Calculated properties

crystal, space group, case, functional, "g(E_F), electronic density of states per atom at the Fermi level [states/(eV atom)]"
aluminium (Al), Fm3̄m, "random substitution of aluminum by copper, defect-to-lattice-site ratio 12.0:100", r²SCAN on PBEsol geometries, 0.36